When orthorhombic AgCuO2 (Pmna) is calculated with rMS-RPBEl (remark: doubtful: it includes the strain energy of another functional's geometry), the total energy with respect to the Pmmm structure is 23.90 meV per atom.